Calculated properties

tetragonal InNd12Pt7 (I4/mcm) by DFT-r2SCAN => ΔEf -0.99 eV atom⁻¹
cubic CuF6GaRb2 (Fm-3m), non-spin-polarized by r²SCAN+U => ΔEf -2.66 eV atom⁻¹
orthorhombic Hf6S3Si7Zr2 (Cmcm) by DFT-r2SCAN => ΔEf -1.09 eV atom⁻¹
TlCu7Pd24S14 (Cm) by DFT-r2SCAN => ΔEf -0.30 eV atom⁻¹
LiBC (P4/mbm) by DFT-r2SCAN => ΔEf -0.10 eV atom⁻¹
trigonal Ag4LuS8Sc3 (P3m1) by DFT-r2SCAN => ΔEf -1.44 eV atom⁻¹
orthorhombic BaLaNO5Ti2 (Pmc21) by DFT-HSE06 => ΔEf -3.01 eV atom⁻¹
Li5InO4 (Pmmn) by DFT-HSE06 => ΔEf -1.78 eV atom⁻¹
Hf3GaC2 (P63/mmc) by DFT-r2SCAN => ΔEf -0.95 eV atom⁻¹
Mg31Pd2Zr15O64 (Pm) by DFT-r2SCAN => ΔEf -3.08 eV atom⁻¹
orthorhombic Au3Cs2La6Te12 (Cmcm) by DFT-r2SCAN => ΔEf -1.41 eV atom⁻¹
monoclinic GaLa9Se11 (C2) by r²SCAN+rVV10 => ΔEf -2.20 eV atom⁻¹
orthorhombic Au6Hf11N6 (Cmcm) by DFT-r2SCAN => ΔEf -1.26 eV atom⁻¹
orthorhombic AgF8Ta (Cmmm) by r²SCAN+rVV10 => ΔEf -2.52 eV atom⁻¹
Y2Sn3N6 (C2/m) by DFT-r2SCAN => ΔEf -0.53 eV atom⁻¹
TiIr (P4/mmm) by DFT-PBEsol => ΔEf -0.84 eV atom⁻¹
NaIn3P2Te2 (P-4m2) by DFT-r2SCAN => ΔEf -0.53 eV atom⁻¹
delta-Al3Pd2 by DFT-r2SCAN => ΔEf -0.81 eV atom⁻¹
trigonal La4O (P3m1) by DFT-r2SCAN => ΔEf -1.20 eV atom⁻¹
trigonal CaILiTe (P-3m1) by r²SCAN+rVV10 => ΔEf -1.61 eV atom⁻¹
CsSr3Ge4 (Pmmn) by DFT-r2SCAN => ΔEf -0.58 eV atom⁻¹
Pb26SiS27 (R3m) by r²SCAN+rVV10 => ΔEf -0.64 eV atom⁻¹
ZnRe2O8 (P-3m1) by DFT-r2SCAN => ΔEf -1.75 eV atom⁻¹
trigonal Pt11Te13 (P3m1) by r²SCAN+rVV10 => ΔEf -0.36 eV atom⁻¹
beta-calcium nitride by DFT-r2SCAN => ΔEf -0.94 eV atom⁻¹ [experiment: Ca3N2 (Ia-3): formation enthalpy -108.2 kcal/mol, or -0.9384 eV/atom (298 K)]
orthorhombic AlBaGa26NbO5Ti8 (Amm2) by DFT-r2SCAN => ΔEf -0.84 eV atom⁻¹
TlGa9(OH)10F20 (P-1) by DFT-r2SCAN => ΔEf -2.16 eV atom⁻¹
monoclinic HO5TiV (Cc) by r²SCAN+U+rVV10 => ΔEf -2.42 eV atom⁻¹
rhombohedral potassium oxide (R-3m) by HSE06+D3 => ΔEf -1.01 eV atom⁻¹ [experiment: K2O (cubic, Fm-3m): formation enthalpy -363 kJ/mol]
triclinic LiMgO16Sn2Ta3W (P1) by DFT-r2SCAN => ΔEf -2.60 eV atom⁻¹
Mn4CoBi2 (I4/mcm) by DFT-r2SCAN => ΔEf -0.03 eV atom⁻¹
tetragonal BrLa3O2OsSbSi (P4/nmm) by r²SCAN+rVV10 => ΔEf -2.31 eV atom⁻¹